| Compound | Symmetry | Theory | Basal-plane ρλ [10⁻¹⁶ Ω m²] | c-axis resistivity–mean free path product [10⁻¹⁶ Ω m²] |
|---|---|---|---|---|
| In | I4/mmm | DFT-LDA | 6.482 | 7.350 |